First-principles data

| crystal | case | method | remark | result |
|---|---|---|---|---|
| the gas-phase reaction Ru(CO)4(NH3) → Ru(CO)4 + NH3 | - | ωB97M-V//PBE0-D3(BJ) | this method missed its lab check | BDE_298 88.4 kJ mol⁻¹; Gibbs free energy of reaction at 298 K and 1 bar 44 kJ mol⁻¹; Gibbs free energy of reaction at 500 K and 1 bar 13 kJ mol⁻¹; Gibbs free energy of reaction at 700 K and 1 bar -18 kJ mol⁻¹ |
| the gas-phase reaction TiCl2(OiPr)2 → TiCl2(OiPr) + OiPr | - | ωB97M-V//PBE0-D3(BJ) in PySCF | not checked against measurements; unsure, as CCSD(T) disagrees | BDE_298 376.2 kJ mol⁻¹ |
| gas-phase reaction Al(tBu)Cl2 → AlCl2 + tBu | - | PBE0-D3(BJ) | not checked against measurements | BDE_298 274.0 kJ mol⁻¹; entropy of reaction at 298 K and 1 bar 175 J/(mol K) |
| the gas-phase reaction TaCl4(NHEt) → TaCl4 + NHEt | - | ωB97M(2)//PBE0-D3(BJ) | not checked against measurements | BDE_298 343.2 kJ mol⁻¹ |
| gas-phase reaction YI → Y + I | - | PBE0-D3(BJ) | not checked against measurements | BDE_298 352.0 kJ mol⁻¹; entropy of reaction at 298 K and 1 bar 96 J/(mol K) |
| gas-phase reaction Ga(iPr)3 → Ga(iPr)2 + iPr | - | r²SCAN-D4//PBE0-D3(BJ) | not checked against measurements | BDE_298 239.4 kJ mol⁻¹ |
| gas-phase reaction LaCl3(py) → LaCl3 + pyridine | py: pyridine | r²SCAN-D4//PBE0-D3(BJ) | not checked against measurements | BDE_298 124.3 kJ mol⁻¹ |
| gas-phase reaction Co(dmae)3 → Co(dmae)2 + dmae | dmae: 2-dimethylaminoethoxo | ωB97M(2)//PBE0-D3(BJ) | not checked against measurements; a ground state's spin is unsure | BDE_298 159.1 kJ mol⁻¹ |